Co2 Ge3 O8 (100) surface (space group C2/m), t_film = 4.8 Å / r2SCAN+rVV10 / maximum local spin moment: 2.461 μ_B
B2 TiCo (space group Pm-3m) / DFT (LDA) / DOS near E_F (about ±0.4 eV): 1.374 states/eV per atom / maximum local spin moment: 0.000 μ_B